| Formula | Symmetry | Method | Result |
|---|---|---|---|
| YAs$_3$O$_9$ | Cc, no. 9 | r2SCAN | conduction-band effective mass at 4° from [10$\bar{1}$] 0.60 m₀; electron effective mass along [010] 0.63 m₀; conduction-band effective mass at 20° from [101] 0.74 m₀ |
| Cr$_5$NaSe$_8$ | C2/m, no. 12 | r2SCAN | electron effective mass along [010] 1.2 m₀; conduction-band effective mass at 29° from [101] 1.6 m₀; conduction-band effective mass at 12° from [10$\bar{1}$] 2.6 m₀ |